Computed values

Crystal; System; Theory; Remark; Result
amorphous InGaZnO4 with a surface OH density of 6.9 nm⁻²; "band of the bend of OH bonded to Ga and In (the higher in wavenumber of 2 such; one mode per cell) at the reacting site after the step O-GaMe2* + H2O → O-GaMe(OH)* + CH4 (earlier: GaMe3 binds at O-H and loses Me as CH4), computational cell 1.2 nm² in area"; PBEsol; "not checked against measurements; one small patch, and a learned potential made the glass; the product may have lower forms"; infrared band strength per cell for out-of-plane polarisation 7.3 km/mol
polar orthorhombic (Pca21) ZrO2 with Zn on 3.12% of the cation sites and compensating vacancies on 1.56% of the O sites; film orientation (001), biaxial strain +2%, alloy model: one Zr31ZnO63 SQS, domain state: single, tensor axes: 1 = long axis, 3 = P direction from the fluorite reference; LDA; not checked against measurements; "elastic constant C11 294 GPa; elastic constant C22 356 GPa; elastic constant C33 338 GPa; elastic constant C23 114 GPa; elastic constant C13 95 GPa; elastic constant C12 99 GPa"
a-Al2O3 (7.2 OH/nm²); O atom (bonded to C and Hf, and to Al of the surface) of intact adsorbed Hf(OiPr)4, adsorbate coverage of 0.45 per nm²; r²SCAN ΔSCF on r²SCAN+rVV10 geometries; "not checked against measurements; one small patch, and a learned potential made the glass; the surface is metastable, as it has a lower form"; "core-level O 1s binding-energy shift (relative to O bonded to C and Hf in gaseous Hf(OiPr)4) -0.12 eV; initial-state part of the O 1s shift (relative to O bonded to C and Hf in gaseous Hf(OiPr)4) 0.38 eV; final-state (screening) part of the O 1s shift (relative to O bonded to C and Hf in gaseous Hf(OiPr)4) -0.50 eV"
Rh in place of one Si atom 2.8 Å below the Si/Ti-terminated C54-TiSi2(131) surface; axes a < b < c; rev-vdW-DF2; -; "height of the rhodium atom over the uppermost atoms of the pristine surface -2.71 Å; Rh displacement from the ideal lattice site 0.15 Å; distance from the rhodium atom to its nearest silicon neighbor 2.47 Å; distance from the rhodium atom to its nearest titanium neighbor 2.59 Å; net Bader charge of Rh -1.03 e; maximum atomic displacement d_max in the host 0.23 Å"
reaction Si2H6* → SiH3SiH2* + H* on Si-terminated MnP-type RhSi(011) (axes b < a < c) precovered with 4.4 CH2CHCH2 per nm²; slab area 1.58 × 10⁻¹⁴ cm² per cell; rev-vdW-DF2; "not checked against measurements; an adsorbed state may be short-lived; the layer rearranges into a higher form than its reference, and a lower one may exist"; reaction energy at infinite separation of the adsorbed species -0.95 eV
Pca2_1 ZrO2 (001) slab in vacuum (6 cation layers); 1×2 slab, polar c axis, OH⁻ and H⁺ adsorbed on the positive and negative faces respectively (2 each), 1 Ba-for-Zr substitution and 1 O vacancy, counts per 53 Å² cell, dopants mid-slab; r²SCAN+rVV10; "not checked against measurements; sensitive to the arrangement of H; the k-mesh can miss a band edge"; "IP of the P+ surface 6.41 eV; ionization energy of the negative polar surface 5.81 eV; χ (P⁺ surface) 2.64 eV; Eea (negatively polarised face) 2.04 eV; calculated bandgap (counting any surface states) 3.77 eV"
fluorine at the coincidence-lattice interface of ruthenium (0001) with the nitrogen-terminated (111) face of TiN; substituting on the most compressed Ru site, one solute atom per 1.01 nm², matched at 16:13 surface cells, rotated by 13.9°, TiN strained by 0.3% and 0.3%; r²SCAN; "not checked against measurements; an idealized interface, with no sites tried inside the TiN"; segregation energy from substitutional solution in bulk ruthenium (negative when the solute is bound) -2.01 eV
isolated Ta atom on suspended defect-free single-layer h-BN, strained 6% biaxially in tension; -; HSE06+rVV10 on r²SCAN+rVV10 geometries; "not checked against measurements; assumes that the spin changes freely"; barrier to cross the sheet from its landing position 1.67 eV